Calculated properties

- Ag1 Sb1 Te3 Tl1 in P21/m: r2SCAN+rVV10 nearest neighbours (Ag–Ag) 2.80 Å, nearest neighbours (Ag–Te) 2.83 Å, nearest neighbours (Sb–Te) 2.96 Å, nearest neighbours (Tl–Te) 3.42 Å
- CsNi2S3 in P-3m1: r²SCAN bulk modulus 35 GPa